We ran GGA-PBEsol on ZnAl2SiN4 (space group I-42m, no. 121) and found that its calculated minimum direct energy gap is 3.393 eV.
When GaAlN2 (space group Cm, no. 8) (uniaxial strain ∥ [100]: +0.75%) is calculated with mTASK, the calculated minimum direct energy gap is 4.183 eV.
When KHI2 (space group I4/mcm, no. 140) is calculated with DD-r2SCANH, the calculated minimum direct energy gap is 6.066 eV.
We ran GGA-PBEsol on Mg2In3GaO8 (space group R-3m, no. 166) (under biaxial strain of -1.2% in the (11-20) plane) and found that its calculated minimum direct energy gap is 2.039 eV.
When Rb2HfCl2I4 (space group C2/m, no. 12) (uniaxial strain ∥ [100]: -1%) is calculated with GGA-PBEsol, the calculated minimum direct energy gap is 2.327 eV.
We ran HSEsol on Sn2Cd2SSe3 (space group R3m, no. 160) and found that its calculated minimum direct energy gap is 0.572 eV.
We ran N12-SX on Bi2ScAlO6 (space group R3, no. 146) (under biaxial strain of -0.75% in the (0001) plane) and found that its calculated minimum direct energy gap is 4.323 eV.
We ran HSE on LuAlO3 (space group R32, no. 155) and found that its calculated minimum direct energy gap is 6.166 eV.
When AgIrS2 (space group R-3m, no. 166) (in the NaIrS2 lattice) is calculated with HSE, the calculated minimum direct energy gap is 1.528 eV.
When Cd2Zn3Se3Te2 (space group R3m, no. 160) (under biaxial strain of +1% in the (11-20) plane) is calculated with rSCAN, the calculated minimum direct energy gap is 0.332 eV.
When Na2YBiTe3Se (space group Pm, no. 6) (under biaxial strain of -2% in the (010) plane) is calculated with HISS, the calculated minimum direct energy gap is 2.431 eV.
We ran SCAN+rVV10 on Sn3GeSe4 (space group Pm, no. 6) (uniaxial strain ∥ [010]: -2.25%) and found that its calculated minimum direct energy gap is 1.122 eV.
When KTlHfF6 (space group P312) is calculated with HSE, the calculated minimum direct energy gap is 6.215 eV.
When BaAsH (space group P21/m, no. 11) is calculated with HSE, the calculated minimum direct energy gap is 1.287 eV.
We ran mBJ on GaAl2BN4 (space group I-42m, no. 121) (external pressure of 6 GPa) and found that its calculated minimum direct energy gap is 4.566 eV.
When MgSnHg2S4 (space group I-42m, no. 121) is calculated with HISS, the calculated minimum direct energy gap is 2.441 eV and the reciprocal of the direction-averaged inverse hole effective mass is 0.690 m_e.